First-principles data

At the DFT-PBEsol level, an individual gallium atom adsorbed on Si(111) whose outermost atoms are each terminated by one hydrogen atom (remark: the same calculation in r2SCAN+rVV10 missed its lab check on barriers) shows a hopping diffusion barrier in the easiest direction of 0.125 eV.
At the rev-vdW-DF2 level, a single Pt adatom on monolayer MoS2 under 3% of biaxial tension (remark: the same calculation in r2SCAN+rVV10 missed its lab check on barriers) shows a hopping diffusion barrier in the easiest direction of 0.650 eV.
According to r²SCAN+rVV10, an individual Al atom on the (0001) surface of Re (remark: this method missed its lab check on barriers) has a hopping diffusion barrier in the easiest direction of 0.254 eV.
At the DFT-PBEsol level, isolated Hf adatom on an h-BN monolayer (remark: the same calculation in r2SCAN+rVV10 missed its lab check on barriers) shows a hopping diffusion barrier in the easiest direction of 0.192 eV.
At the DFT-PBEsol level, a single Y adatom on monolayer WSe2 (remark: the same calculation in r2SCAN+rVV10 missed its lab check on barriers; a closer site of lower spin may have been missed; assumes that the spin changes freely along the path) shows a hopping diffusion barrier in the easiest direction of 0.602 eV.
At the r²SCAN+rVV10 level, a single Nb adatom on bare WC(0001), ending in W (remark: this method missed its lab check on barriers) shows a hopping diffusion barrier in the easiest direction of 0.400 eV.
According to DFT-PBEsol, an isolated Ga adatom on a 1T-PtSe2 monolayer (remark: the same calculation in r2SCAN+rVV10 missed its lab check on barriers) has a hopping diffusion barrier in the easiest direction of 0.286 eV.
At the r²SCAN+rVV10 level, Mg/anatase TiO2(101) (single adatom, bare surface) (remark: this method missed its lab check on barriers; the search for paths was incomplete; the adatom is metastable, as it's lower once it enters or rearranges the surface; it may sink or react before it hops; it lies within the top layers, so is no ordinary adatom; assumes that the spin changes freely along the path) shows a hopping diffusion barrier in the easiest direction of 1.781 eV and a hopping diffusion barrier in the second easiest direction of 2.585 eV.
According to r²SCAN+rVV10, an individual Pb atom on the (10-10) surface of Ru (remark: this method missed its lab check on barriers; the slab's magnetism may be an artefact) has a hopping diffusion barrier in the easiest direction of 0.238 eV and a hopping diffusion barrier in the second easiest direction of 1.030 eV.
At the RPBE level, a single Pd adatom on bare Ti-terminated TiN(111) (remark: the same calculation in r2SCAN+rVV10 missed its lab check on barriers; the program warned about an electronic state; the slab's magnetism may be an artefact) shows a hopping diffusion barrier in the easiest direction of 0.115 eV.
At the RPBE level, Mn/Ta(110) (single adatom, 3% biaxial tensile strain) (remark: not checked against measurements) shows a hopping diffusion barrier in the easiest direction of 0.381 eV.
According to DFT-PBEsol, a single Ta adatom on Nb(100) (remark: the same calculation in r2SCAN+rVV10 missed its lab check on barriers) has a hopping diffusion barrier in the easiest direction of 0.957 eV.
At the rev-vdW-DF2 level, a single Ta adatom on uncoated ZrN(100) (remark: the same calculation in r2SCAN+rVV10 missed its lab check on barriers; the program warned about an electronic state) shows a hopping diffusion barrier in the easiest direction of 1.180 eV.
According to DFT-PBEsol, a single Ta adatom on Mg(0001) (remark: the same calculation in r2SCAN+rVV10 missed its lab check on barriers) has a hopping diffusion barrier in the easiest direction of 0.057 eV and a barrier for exchange with a surface atom of 0.064 eV.
According to r²SCAN+rVV10, an individual Bi atom on the (211) surface of Mo (remark: this method missed its lab check on barriers; the slab's magnetism may be an artefact) has a hopping diffusion barrier in the easiest direction of 0.440 eV, a hopping diffusion barrier in the second easiest direction of 1.453 eV and a barrier for exchange with a surface atom of 1.749 eV.
At the r²SCAN+rVV10 level, a single Co atom adsorbed on a pseudomorphic Rh bilayer on Ir(111) (remark: not checked against measurements; the program warned about an electronic state; the slab's magnetism may be an artefact; the added element's arrangement is assumed) shows a hopping diffusion barrier in the easiest direction of 0.181 eV.
According to RPBE, Au/Rh(111) (single adatom, 1.5% biaxial tensile strain) (remark: not checked against measurements) has a hopping diffusion barrier in the easiest direction of 0.112 eV.
At the rev-vdW-DF2 level, a single Sn adatom on uncoated TiC(100) (remark: the same calculation in r2SCAN+rVV10 missed its lab check on barriers) shows a hopping diffusion barrier in the easiest direction of 0.068 eV.
At the DFT-PBEsol level, an individual P atom on the (111) surface of Al (remark: the same calculation in r2SCAN+rVV10 missed its lab check on barriers) shows a hopping diffusion barrier in the easiest direction of 0.336 eV.
According to r²SCAN+rVV10, an isolated Ta adatom on strained Cu(100) (in-plane ε_xx = ε_yy = −3%) (remark: not checked against measurements; functionals disagree on its spin) has a hopping diffusion barrier in the easiest direction of 0.675 eV and a barrier for exchange with a surface atom of 0.696 eV.
According to HSE06//r²SCAN+rVV10, an adsorbed Pd monomer on clean α-Al2O3(0001) (remark: the same calculation in r2SCAN+rVV10 missed its lab check on barriers) has a hopping diffusion barrier in the easiest direction of 0.347 eV.
According to RPBE, an individual Hf atom on the (111) surface of Pt (remark: the same calculation in r2SCAN+rVV10 missed its lab check on barriers) has a hopping diffusion barrier in the easiest direction of 0.177 eV.
At the RPBE level, a single Cr adatom on bare NiSi(010), in the setting Pnma, whose b is the shortest axis (remark: the same calculation in r2SCAN+rVV10 missed its lab check on barriers; the adatom is metastable, as it's lower once it enters or rearranges the surface; the thin slab distorts; the surface is metastable, as it has a lower form) shows a hopping diffusion barrier in the easiest direction of 0.842 eV and a hopping diffusion barrier in the second easiest direction of 1.415 eV.
According to r²SCAN+rVV10, a single P adatom on Ti(0001) (remark: this method missed its lab check on barriers) has a hopping diffusion barrier in the easiest direction of 0.250 eV.